Computed values

- LiFeVO4 in Cmcm: a search for hops corrected in HSE06 (with a learned potential, which alone relaxed some or all structures) Em(V_Li) along the lowest-barrier path (HSE06) 1.36 eV
- MgLi2F4 in #91, ion: Li, by: vacancy, directions: 1: a search for hops corrected in HSE06 (with a learned potential, which alone relaxed some or all structures) Em(V_Li) along the lowest-barrier path (HSE06) 0.16 eV